Computed values

CuGa3As2Te2 (P-4m2); r2SCANh; theoretical energy gap: 0.91 eV
Hf2NbCN2 (No. 139); PET-OMAD-S (machine-learned potential); G_Hill: 180.3 GPa; polycrystalline Young's modulus (Hill): 440.8 GPa; elastic tensor component C11: 517.4 GPa; elastic tensor component C12: 216.8 GPa; elastic tensor component C13: 95.45 GPa; elastic tensor component C33: 537.4 GPa
Zn7Se4S2Te (Cm); Stillinger-Weber (force field); volume per atom: 22.8 Å^3/atom
Co5Al3 (No. 229); LDA (VWN); density of electronic states g(E) within roughly 0.2 eV on either side of the Fermi level: 1.293 states/eV per atom; spin polarisation of the electronic states near the Fermi level: -44.30 %; maximum spin magnetic moment on a single atom: 1.495 Bohr magnetons
HfSi3CGe3 (No. 160); r2SCAN; ρ_calc: 5.200 g/cc; average nearest-neighbour interatomic distance: 2.235 Å; a-axis length: 3.825 Å; lattice parameter c: 37.26 Å; average of the 3 shortest interatomic distances from the Hf site: 2.245 Å
ordered Hf0.5Zr0.5GeO4 (No. 8), pressure: 5 GPa; r2SCAN; longest O–neighbour distance in the first coordination sphere: 2.171 Å; volumetric strain: -2.444 %
SrFeCoSi2 (No. 119), under biaxial strain of +0.75% in the (001) plane; HISS; density of electronic states g(E) within roughly 0.2 eV on either side of the Fermi level: 0.257 states/eV per atom; strain energy per atom: 1.707 meV/atom; ⟨σ∥⟩ (tension positive): 2.163 GPa
K2ThCu2S4 (No. 12), under biaxial strain of +1% in the (100) plane; PBEsol (remark: doubtful); static k value: 11.9
WRhPt (No. 44); PBEsol; formation enthalpy: -0.33 eV atom⁻¹
Pd2AgZn (No. 123); rMS-RPBEl; formation enthalpy: -0.35 eV atom⁻¹
ZrS3 (No. 11); PET-OMat-S+D3(BJ) (machine-learned potential) (remark: without LO-TO splitting); ω_max(Γ): 518 cm⁻¹ [observed: highest zone-centre phonon 529 cm⁻¹ (298 K, Ag mode, Raman)]
L10 TiAl; PBEsol; volume per atom: 15.8 Å^3/atom
AlB2N3 (Cmc21); evGW0@PBEsol; theoretical energy gap: 6.11 eV
ordered Sr0.5Ca0.5Ga (No. 38); HSE06; density of electronic states g(E) within roughly 0.2 eV on either side of the Fermi level: 0.389 states/eV per atom; ⟨vF⟩: 6.221 10⁵ m/s
SnTi2CGe2 (No. 119), lattice parameters set to SnSi2CGe2 values; PBEsol; theoretical energy gap: 0.00 eV
TaAu (No. 129), lattice parameters set to TaPt values; r2SCAN; frequency of the lowest Γ-point optical mode (negative values denote imaginary frequencies): 98.47 cm⁻¹